Simulation summary

r2SCAN+rVV10 predicts that W2HgSe4 [P-3m1, trigonal] has a bulk elastic modulus of 47 GPa.
r2SCAN+rVV10 gives SnPbSb2Te2 [P3m1, trigonal] a bulk elastic modulus of 35 GPa.
DFT (r2SCAN) gives ReMoHf2 [Fm-3m, cubic] a bulk elastic modulus of 187 GPa.
DFT (r2SCAN) gives CaRu2H6 [Pnma] a bulk elastic modulus of 109 GPa.
DFT (r2SCAN) gives AlGa3La2N6 [P1, triclinic] a bulk elastic modulus of 153 GPa.
DFT (r2SCAN) predicts that V3BiLa2O12 [C2/c, monoclinic] has a bulk elastic modulus of 114 GPa.
DFT (r2SCAN) gives MoTlBr4 [P21/c, monoclinic] a bulk elastic modulus of 13 GPa.
r2SCAN+U predicts that FeIr3O6 [R3] has a bulk elastic modulus of 249 GPa.
DFT (r2SCAN) gives LiNaGeP2 [P2/m, monoclinic] a bulk elastic modulus of 39 GPa.
r2SCAN+rVV10 gives ZnSiBi2 [I-42d, tetragonal] a bulk elastic modulus of 48 GPa.
r2SCAN+rVV10 gives ε-lutetium sesquisulfide a bulk elastic modulus of 84 GPa.
DFT (r2SCAN) predicts that TaNa2H6 [P-62m, hexagonal] has a bulk elastic modulus of 52 GPa.
DFT (r2SCAN) gives Be4GeSiSe4 [R3m, rhombohedral] a bulk elastic modulus of 78 GPa.
DFT (r2SCAN) predicts that TiScN2 [C2/m, monoclinic] has a bulk elastic modulus of 250 GPa.
DFT (r2SCAN) predicts that InRh4Sc3 [Im-3m, cubic] has a bulk elastic modulus of 158 GPa.
DFT (r2SCAN) predicts that cubic vanadium(IV) carbide has a bulk elastic modulus of 323 GPa.
r2SCAN+rVV10 predicts that Dy5S7 [C2/m] has a bulk elastic modulus of 88 GPa.
DFT (r2SCAN) predicts that Be5Ti4Si3 [Pmn21, orthorhombic] has a bulk elastic modulus of 146 GPa.
r2SCAN+rVV10 predicts that ThC2N4 [Fddd, orthorhombic] has a bulk elastic modulus of 126 GPa.
r2SCAN+rVV10 predicts that Mn5HgTl2Rb2Te8 [Pccm, orthorhombic] has a bulk elastic modulus of 24 GPa.
DFT (r2SCAN) gives WTaN [P4/nmm, tetragonal] a bulk elastic modulus of 340 GPa.
DFT (r2SCAN) predicts that WTa3O [P4/mmm, tetragonal] has a bulk elastic modulus of 256 GPa.
DFT (r2SCAN) gives RhLi2H3 [Immm, orthorhombic] a bulk elastic modulus of 75 GPa.
DFT (r2SCAN) predicts that Ni8LaSr2CsP8 [P4/nmm, tetragonal] has a bulk elastic modulus of 74 GPa.
DFT (r2SCAN) predicts that SnV2C MAX phase [P63/mmc, hexagonal] has a bulk elastic modulus of 138 GPa.
r2SCAN+rVV10 predicts that Mg3HgTe4 [I-42m] has a bulk elastic modulus of 40 GPa.
DFT (r2SCAN) predicts that RhGa3Zn2O8 [R-3m, rhombohedral] has a bulk elastic modulus of 198 GPa.
DFT (r2SCAN) gives WAl2CN2 [P3m1, trigonal] a bulk elastic modulus of 254 GPa.
r2SCAN+rVV10 predicts that KTaSe2 [P63/mmc] has a bulk elastic modulus of 70 GPa.
DFT (r2SCAN) predicts that Nb2SiC [P63/mmc] has a bulk elastic modulus of 217 GPa.
DFT (r2SCAN) predicts that MgHgSi2As4 [I-4] has a bulk elastic modulus of 67 GPa.
DFT (PBEsol) predicts that Nb3CuO8 [P1, triclinic] has a bulk elastic modulus of 167 GPa.